First-principles data

| formula | space group | case | functional | result |
|---|---|---|---|---|
| La2PdZn | P2_1/m, monoclinic | neutral missing Zn atom, periodic cell with 32 atoms | r²SCAN+rVV10 | density of states within about 0.4 eV of the Fermi energy 0.934 states/eV per atom |
| Ag3Cu3Sc4 | Amm2, orthorhombic | - | DFT (r2SCAN) | density of states within about 0.4 eV of the Fermi energy 0.605 states/eV per atom; isotropic shear modulus μ (Hill approximation) 35.72 GPa; E_VRH 95.57 GPa; Sc2Ag3–Sc2Cu3 mixing energy (I4/mmm endmembers as reference) 29.61 meV per atom; Hill-averaged Poisson ratio 0.338; longitudinal acoustic velocity (polycrystalline average) 4.705 km s⁻¹ |